Formula	Space group	Theory	Imaginary part of the dielectric constant due to interband transitions at 3 eV	Imaginary part of the dielectric constant due to interband transitions at 5 eV
monoclinic BiTe₅Y₆	C2/m, No. 12	r2SCAN+rVV10	5.8	9.5